r²SCAN gives the (100) surface of V5Ir in Cmmm (8.5 Å film) a surface energy per unit area of 2.93 J/m^2.

AM05 predicts that the (100) surface of SrRhZn in P4/nmm (9.0 Å film) (remark: doubtful: it includes the strain energy of another functional's geometry) has a surface energy per unit area of 1.08 J/m^2.

SOGGA predicts that Ga$_2$Sc$_6$N(111) in #225 (20.1 Å thick layer) (remark: doubtful: it includes the strain energy of another functional's geometry) has a surface energy per unit area of 1.50 J/m^2.

GGA-PBEsol gives the (10-10) surface of La3CrAl3Ge2 in P-62m (18.6 Å film) a surface energy per unit area of 1.21 J/m^2.

GGA-PBEsol predicts that the (010) surface of Fe2Pt3Al in Cmmm (17.5 Å film) has a surface energy per unit area of 2.15 J/m^2.

r2SCAN+rVV10 gives Sn$_2$PbK$_2$Se$_4$(010) in #12 (8.3 Å thick layer) (remark: doubtful: it includes the strain energy of another functional's geometry) a surface energy per unit area of 0.33 J/m^2.

HISS gives Mn$_4$MoV$_5$(101) in #123 (11.3 Å thick layer) (remark: doubtful: it includes the strain energy of another functional's geometry) a surface energy per unit area of 3.89 J/m^2.

GGA-PBEsol gives CuDySi(11-20) in #194 (6.1 Å thick layer) a surface energy per unit area of 1.73 J/m^2.

r²SCAN gives mitrofanovite Pt$_3$Te$_4$(11-20) (4.0 Å thick layer) a surface energy per unit area of 0.73 J/m^2.

optB88-vdW gives Al$_3$PdSr(100) in #107 (13.0 Å thick layer) (remark: doubtful: it includes the strain energy of another functional's geometry) a surface energy per unit area of 1.10 J/m^2.

r²SCAN predicts that CoY$_3$(001) in #62 (6.2 Å thick layer) has a surface energy per unit area of 1.09 J/m^2.

PET-OMAD-S (machine-learned potential) predicts that the (010) surface of SrO3 in Aea2 (12.9 Å film) has a surface energy per unit area of 0.52 J/m^2.